DFT results

- La2Zn3InGa4 (P-4m2): r2SCAN n(In 5s) per atom summed over filled states 1.0, occupied In 5s band center relative to the Fermi level -6.61 eV, n(In 5p) per atom summed over filled states 2.2, occupied In 5p band center relative to the Fermi level -3.80 eV, n(Ga 4s) per atom summed over filled states 1.2, occupied Ga 4s band center relative to the Fermi level -6.55 eV
- PtRh2Ru3 (C2/m): r2SCAN n(Ru 4d) per atom summed over filled states 7.1, occupied Ru 4d band center relative to the Fermi level -3.20 eV, n(Rh 4d) per atom summed over filled states 8.2, occupied Rh 4d band center relative to the Fermi level -3.00 eV, n(Pt 5d) per atom summed over filled states 8.8, occupied Pt 5d band center relative to the Fermi level -3.98 eV
- Dy(IO3)3·2H2O (P-1): r²SCAN+rVV10 n(Dy 5d) per atom summed over filled states 1.2, occupied Dy 5d band center relative to the valence band maximum -3.31 eV, n(H 1s) per atom summed over filled states 0.4, occupied H 1s band center relative to the valence band maximum -6.56 eV, n(I 5p) per atom summed over filled states 2.2, occupied I 5p band center relative to the valence band maximum -4.92 eV
- Y2Cu3Ga4Al (P-4m2): r2SCAN n(Y 4d) per atom summed over filled states 2.1, occupied Y 4d band center relative to the Fermi level -2.34 eV, n(Cu 3d) per atom summed over filled states 9.7, occupied Cu 3d band center relative to the Fermi level -3.49 eV, n(Ga 4s) per atom summed over filled states 1.1, occupied Ga 4s band center relative to the Fermi level -6.82 eV